r²SCAN+rVV10 run on GeH4 adsorbed on Mo(110), with half a layer of O in threefold hollows (2×1), coverage 0.89 per nm², intact (remark: at best metastable, as a reacted form is lower in r2SCAN+rVV10) finished: net charge of the adsorbed species by Bader partitioning = 0.04 e, ΔΦ_ads = -0.56 eV